{"compound": "H₂Se on H-precovered Ru(0001) at one monolayer, H in fcc hollows", "system": "coverage 0.99 per nm², intact", "method": "rev-vdW-DF2", "remark": "not checked against measurements", "ΔE_ads (negative means binding) [eV]": -0.20}
{"compound": "Ir(MeCp)(cod) adsorbed on Ir(111) precovered with 1.2 (MeCp) per nm²", "system": "1.61 nm² cell, cod: 1,5-cyclooctadiene", "method": "optB88-vdW//rev-vdW-DF2", "remark": "the same calculation in rev-vdW-DF2 missed its lab check on clean surfaces", "binding energy to the surface (negative if bound) [eV]": -1.40}
{"compound": "SiHCl₃* on Si-terminated Mo₃Si(110)", "method": "RPBE//rev-vdW-DF2", "remark": "the same calculation in rev-vdW-DF2 missed its lab check", "binding energy to the surface (negative if bound) [eV]": 0.21, "energy of formation from HCl(g), SiH₄(g) and H₂(g) [eV]": -1.93}
{"compound": "methyl alcohol adsorbed on an uncovered titanium (0001) surface", "system": "coverage 0.84 per nm², intact", "method": "r²SCAN+rVV10", "remark": "this method missed its lab check; the slab's magnetism is unchecked; the slab's magnetism is probably much exaggerated; at best metastable, as a reacted form is lower in r2SCAN+rVV10", "ΔE_ads (negative means binding) [eV]": -0.83}
{"compound": "O₂ on the siloxane-terminated α-quartz SiO₂(0001) surface", "system": "coverage 0.70 per nm², intact", "method": "ωB97M-V//r²SCAN+rVV10", "remark": "not checked against measurements", "ΔE_ads (negative means binding) [eV]": -0.11}
{"compound": "H₂ on non-crystalline Al₂O₃ with 7.2 F per nm²", "system": "coverage 0.90 per nm², intact", "method": "RPBE-D3//r²SCAN+rVV10", "remark": "not checked against measurements; one small patch, and a learned potential made the glass; the surface is metastable, as it has a lower form", "ΔE_ads (negative means binding) [eV]": -0.14}
{"compound": "SiH2(NHtBu)2 adsorbed on 4H-SiC(0001), with one OH on each top Si atom", "system": "coverage 0.56 per nm², intact", "method": "rev-vdW-DF2//r²SCAN+rVV10", "remark": "not checked against measurements; an idealized termination", "ΔE_ads (negative means binding) [eV]": -0.61}
{"compound": "1,2,4-triazole adsorbed on TiN(111), with a full layer of O in the places of the next N", "system": "coverage 1.08 per nm², intact", "method": "vdW-DF2", "remark": "not checked against measurements; an idealized termination; a bond of the surface opens", "ΔE_ads (negative means binding) [eV]": -1.30}